Calculated properties

| compound | functional | remark | Schottky barrier height for electrons [eV] | Schottky barrier height for holes [eV] |
|---|---|---|---|---|
| Ag(100)/SnO monolayer | r2SCAN+rVV10 with HSE06 band edges | this method failed a lab check: a barrier's change between two contacts, against spectra | 1.47 | 2.52 |